First-principles data

1. the gas-phase dissociation SiHBrI2 → SiBrI2 + H: r2SCAN-D4//ωB97X-D3(BJ) (remark: not checked against measurements) bond dissociation energy at 0 K 3.37 eV